Crystal  Symmetry  Theory  Result
YNiIn  P-62m  r2SCAN meta-GGA  mean Bader effective charge Q$_B$ of Y 1.59 e; mean Bader effective charge Q$_B$ of Ni -1.15 e; mean Bader effective charge Q$_B$ of In -0.44 e
CuAuZn$_4$ intermetallic  C2/m, monoclinic  r2SCAN meta-GGA  mean Bader effective charge Q$_B$ of Cu -0.08 e; mean Bader effective charge Q$_B$ of Au -0.89 e; mean Bader effective charge Q$_B$ of Zn 0.24 e
Na$_5$Sn$_2$ intermetallic  R-3m, rhombohedral  r2SCAN meta-GGA  mean Bader effective charge Q$_B$ of Na 0.75 e; mean Bader effective charge Q$_B$ of Sn -1.88 e
SrAu$_6$Ge$_2$ (strontium gold germanide)  C2/m, monoclinic  r2SCAN meta-GGA  mean Bader effective charge Q$_B$ of Sr 1.50 e; mean Bader effective charge Q$_B$ of Au -0.37 e; mean Bader effective charge Q$_B$ of Ge 0.37 e
F$_4$K$_2$ORu  Pbam, orthorhombic  r2SCAN meta-GGA  mean Bader effective charge Q$_B$ of K 0.90 e; mean Bader effective charge Q$_B$ of Ru 2.03 e; mean Bader effective charge Q$_B$ of O -0.92 e; mean Bader effective charge Q$_B$ of F -0.73 e
Sr2Mg3H10  C2/m  r2SCAN meta-GGA  mean Bader effective charge Q$_B$ of Sr 1.53 e; mean Bader effective charge Q$_B$ of Mg 1.66 e; mean Bader effective charge Q$_B$ of H -0.81 e
Ca6NbO8  Fm-3m  r2SCAN meta-GGA  mean Bader effective charge Q$_B$ of Ca 1.54 e; mean Bader effective charge Q$_B$ of Nb 2.40 e; mean Bader effective charge Q$_B$ of O -1.46 e
MgPt$_5$Bi intermetallic  P4/mmm, tetragonal  r2SCAN meta-GGA  mean Bader effective charge Q$_B$ of Mg 1.67 e; mean Bader effective charge Q$_B$ of Pt -0.49 e; mean Bader effective charge Q$_B$ of Bi 0.79 e